r²SCAN+rVV10 with HSE06 band edges gives orthorhombic Sc<sub>2</sub>Se<sub>3</sub>(001)/orthorhombic YAlO<sub>3</sub>(100), coincidence cell 2 a valence offset (film less substrate) of 2.62 eV and a conduction offset (film less substrate) of -3.48 eV.

r²SCAN+rVV10 with HSE06 band edges predicts that tetragonal HgCdTe<sub>2</sub>(100) [zincblende (110)]/zircon-type TbVO<sub>4</sub>(100) (remark: 4f levels left out) has a valence offset (film less substrate) of 3.62 eV and a conduction offset (film less substrate) of -0.403 eV.

r²SCAN+rVV10 with HSE06 band edges gives the PdBi<sub>2</sub>–single-layer PtSe<sub>2</sub> interface (remark: this method failed a lab check: a barrier's change between two contacts, against spectra) an electron barrier of 0.569 eV and a hole barrier of 1.17 eV.

HSE06 + SOC gives the Sn<sub>0.125</sub>Ge<sub>0.875</sub>/Sn<sub>0.0625</sub>Ge<sub>0.9375</sub> heterojunction grown on Ge(001) an electron barrier from the first layer into the second of 0.0355 eV, a hole barrier from the first layer into the second of 0.127 eV and a computed second layer's gap of 0.546 eV.

r²SCAN+rVV10 predicts that ZrO<sub>2</sub>(101) (tetragonal zirconia structure) covered by Ni(111) has a spacing of 1.63 Å.

r²SCAN+rVV10 predicts that orthorhombic Bi<sub>2</sub>S<sub>3</sub>(100) on top of cubic CdTe(110) has a work of separation of 0.218 J/m², a shortest distance across of 2.71 Å and an interface dipole of -0.162 eV.

r²SCAN+rVV10 with HSE06 band edges predicts that tetragonal ZnGa<sub>2</sub>Te<sub>4</sub>(100)/cubic GeTe(100) has a valence offset (film less substrate) of -0.430 eV and a conduction offset (film less substrate) of 0.828 eV.

r²SCAN+rVV10 predicts that Fd-3m Si(100) on F-43m CdS(100) has a work of separation of 1.85 J/m², a shortest distance across of 2.13 Å and an interface dipole of -0.503 eV.